Computed values

Task: estimate the harmonic transition-state theory on r²SCAN+rVV10//rev-vdW-DF2 result for the reaction Ru(dmbd)(CO)3* → Ru(CH3C(CH2)C(CH2)CH2)(CO)3* + H* on Ru(10-15) precovered with 11.8 H per nm² (1.69 nm² cell, dmbd: 2,3-dimethylbutadiene) (remark: the same calculation in rev-vdW-DF2 missed its lab check on clean surfaces' barriers; may be too fast, as any rise to the separated fragments isn't counted).
Answer: log10 γ (reaction probability per gas-phase collision with the surface, no blocking by the layer, 300 °C) 0.0

Task: estimate the harmonic transition-state theory on r²SCAN+rVV10//rev-vdW-DF2 result for the reaction CH3OH* → CH3O* + H* on Mo(321) precovered with 1.2 PhEt per nm² (1.67 nm² cell, PhEt: ethylbenzene) (remark: the same calculation in rev-vdW-DF2 missed its lab check on clean surfaces' barriers; any barrier to entering the layer is left out).
Answer: log10 γ (reaction probability per gas-phase collision with the surface, no blocking by the layer, 300 °C) 0.0

Task: estimate the harmonic transition-state theory on rev-vdW-DF2 result for the reaction Rh(acac)(cod)* → Rh(cyclo[CH2CH2CHCHCH2CHCHCH])(acac)* + H* on Rh(211) precovered with 7.9 O per nm² (1.78 nm² cell, acac: acetylacetonate, cod: 1,5-cyclooctadiene) (remark: this method missed its lab check on clean surfaces' barriers; the barrier may be too high, as the path starts above the reactants' lowest state; the surface itself rearranges; any barrier to entering the layer is left out; may be too fast, as any rise to the separated fragments isn't counted).
Answer: log10 γ (reaction probability per gas-phase collision with the surface, no blocking by the layer, 300 °C) -1.8